Computed values

We ran r2SCAN on Pd8Au2As (space group P4/mmm, No. 123) and found that its ε2^inter(0.5 eV) is 97, its ε2^inter(0.75 eV) is 66, its ε2^inter(1 eV) is 41, its ε2^inter(1.25 eV) is 31, its ε2^inter(1.5 eV) is 24 and its ε2^inter(2 eV) is 19.
We ran r2SCAN on Mg2PdAu2 (space group C2/m, No. 12) and found that its ε2^inter(0.5 eV) is 65, its ε2^inter(0.75 eV) is 72, its ε2^inter(1 eV) is 52, its ε2^inter(1.25 eV) is 24, its ε2^inter(1.5 eV) is 13 and its ε2^inter(2 eV) is 8.0.
We ran r2SCAN on BaMg4Zn9 (space group I4/mcm, No. 140) and found that its ε2^inter(3 eV) is 12 and its ε2^inter(5 eV) is 3.0.
When W2Ni3Si Laves phase is calculated with r2SCAN, the ε2^inter(0.5 eV) is 59, the ε2^inter(0.75 eV) is 55, the ε2^inter(1 eV) is 50, the ε2^inter(1.25 eV) is 47, the ε2^inter(1.5 eV) is 38 and the ε2^inter(2 eV) is 27.
When PrPt (space group Cmcm, No. 63) is calculated with r2SCAN, the ε2^inter(3 eV) is 14 and the ε2^inter(5 eV) is 7.9.
When Nb3V3Rh2 (space group Pmm2, No. 25) is calculated with r2SCAN, the ε2^inter(3 eV) is 17 and the ε2^inter(5 eV) is 12.
When LaMg5Ga3 (space group Cmcm, No. 63) is calculated with r2SCAN, the ε2^inter(0.5 eV) is 74, the ε2^inter(0.75 eV) is 56, the ε2^inter(1 eV) is 53, the ε2^inter(1.25 eV) is 37, the ε2^inter(1.5 eV) is 32 and the ε2^inter(2 eV) is 23.
When YMnIr (space group Imma) is calculated with r2SCAN, the ε2^inter(3 eV) is 16 and the ε2^inter(5 eV) is 8.5.
We ran r2SCAN on NiAgSb4 (space group P21/c, No. 14) and found that its ε2^inter(0.5 eV) is 67, its ε2^inter(0.75 eV) is 60, its ε2^inter(1 eV) is 52, its ε2^inter(1.25 eV) is 46, its ε2^inter(1.5 eV) is 43 and its ε2^inter(2 eV) is 33.
We ran r2SCAN on FePd2Au (space group P4/mmm, No. 123) and found that its ε2^inter(3 eV) is 12 and its ε2^inter(5 eV) is 5.1.
We ran r²SCAN+rVV10 on Ba3BiO (space group Pm-3m, No. 221) and found that its ε2^inter(0.5 eV) is 18, its ε2^inter(0.75 eV) is 14, its ε2^inter(1 eV) is 8.9, its ε2^inter(1.25 eV) is 3.8, its ε2^inter(1.5 eV) is 1.2 and its ε2^inter(2 eV) is 1.2.
When YCuZn (space group P-62m, No. 189) is calculated with r2SCAN, the ε2^inter(3 eV) is 8.9 and the ε2^inter(5 eV) is 5.9.
We ran r2SCAN on MnPd4Ag3 (space group I4/mmm) and found that its ε2^inter(3 eV) is 12 and its ε2^inter(5 eV) is 4.7.
We ran r2SCAN on YSc2RhGa3Ge2 (space group Amm2, No. 38) and found that its ε2^inter(3 eV) is 18 and its ε2^inter(5 eV) is 9.6.
When Y3Mg4 (space group I4/mmm) is calculated with r2SCAN, the ε2^inter(0.5 eV) is 47, the ε2^inter(0.75 eV) is 38, the ε2^inter(1 eV) is 33, the ε2^inter(1.25 eV) is 25, the ε2^inter(1.5 eV) is 24 and the ε2^inter(2 eV) is 15.
We ran r2SCAN on ZrRhGe (space group Pnma) and found that its ε2^inter(3 eV) is 16 and its ε2^inter(5 eV) is 10.